DFT results

When one Pt atom on free-standing graphene bearing a double vacancy with 4 rim substitutions alternating between N and O is calculated with RPBE on r²SCAN+rVV10 geometries (remark: not checked against measurements; leaving the opening costs more), the cross-layer diffusion barrier from the global-minimum site is 0.56 eV.

When single In atom on freestanding monolayer 1H-WSe₂ with a V_W defect is calculated with RPBE on r²SCAN+rVV10 geometries (remark: not checked against measurements; leaving the opening costs more), the cross-layer diffusion barrier from the global-minimum site is 1.32 eV.

We ran rev-vdW-DF2 on r²SCAN+rVV10 geometries on one W atom on free-standing monolayer 1H-MoSe2 with O in place of one Se of the upper face (remark: not checked against measurements; the top is a crossing of two electronic states; a lower state that displaces an atom of the sheet isn't counted) and found that its cross-layer diffusion barrier from the global-minimum site is 2.87 eV.

We ran RPBE on r²SCAN+rVV10 geometries on one Ru atom on free-standing monolayer 1T-SnS2 with one S vacancy in the upper face (remark: not checked against measurements) and found that its cross-layer diffusion barrier from the global-minimum site is 3.01 eV.

We ran HSE06+rVV10 on r²SCAN+rVV10 geometries on one Re atom on free-standing pristine monolayer 1T-PtSe2 (remark: not checked against measurements; may not be converged) and found that its cross-layer diffusion barrier from the global-minimum site is 1.33 eV.

When single Ti atom on freestanding 1T-TiS₂ monolayer with two S vacancies at nearest sites on opposite faces is calculated with RPBE on r²SCAN+rVV10 geometries (remark: not checked against measurements; the empty opening is metastable), the cross-layer diffusion barrier from the global-minimum site is 0.91 eV.

When one Mn atom on free-standing monolayer 1T-SnS2 with two S vacancies, one in each face and as close as they can be is calculated with RPBE on r²SCAN+rVV10 geometries (remark: not checked against measurements; a lower state that displaces an atom of the sheet isn't counted), the cross-layer diffusion barrier from the global-minimum site is 1.53 eV.

When single Au atom on freestanding monolayer 1H-TaS₂ with a V_Ta defect is calculated with rev-vdW-DF2 (remark: not checked against measurements; leaving the opening costs more), the cross-layer diffusion barrier from the global-minimum site is 1.45 eV.

We ran rev-vdW-DF2 on r²SCAN+rVV10 geometries on isolated Sn atom on defective free-standing ML GaSe (one V_Se, upper face) (remark: not checked against measurements; may not be converged; assumes that the spin changes freely) and found that its cross-layer diffusion barrier from the global-minimum site is 2.10 eV.

We ran HSE06+rVV10 on r²SCAN+rVV10 geometries on a single Hf adatom on freestanding graphene with a divacancy passivated by 4 H atoms, one per edge atom (remark: not checked against measurements; leaving the opening costs more; a lower state that displaces an atom of the sheet isn't counted) and found that its cross-layer diffusion barrier from the global-minimum site is 1.63 eV.

When isolated Mg atom on defective free-standing ML GaSe (one V_Se, upper face) is calculated with HSE06+rVV10 on r²SCAN+rVV10 geometries (remark: not checked against measurements; leaving the opening costs more), the cross-layer diffusion barrier from the global-minimum site is 1.90 eV.

We ran HSE06+rVV10 on r²SCAN+rVV10 geometries on one In atom on free-standing graphene with a trivacancy (remark: not checked against measurements; leaving the opening costs more) and found that its cross-layer diffusion barrier from the global-minimum site is 1.11 eV.

We ran r²SCAN+rVV10 on Ir single atom on pristine 1H-phase MoTe₂ monolayer, free-standing (remark: not checked against measurements) and found that its cross-layer diffusion barrier from the global-minimum site is 2.27 eV.

We ran rev-vdW-DF2 on r²SCAN+rVV10 geometries on lone rhenium adatom on suspended monolayer 1H-MoS₂ with one oxygen dopant replacing an S atom of the upper face (remark: not checked against measurements) and found that its cross-layer diffusion barrier from the global-minimum site is 3.08 eV.

We ran HSE06+rVV10 on r²SCAN+rVV10 geometries on one Cr atom on free-standing monolayer h-BN with a 21.8° tilt boundary of pentagons and heptagons, with N-N bonds (remark: not checked against measurements) and found that its cross-layer diffusion barrier from the global-minimum site is 2.56 eV.

When one Pd atom on free-standing pristine monolayer GaS is calculated with RPBE on r²SCAN+rVV10 geometries (remark: not checked against measurements), the cross-layer diffusion barrier from the global-minimum site is 1.58 eV.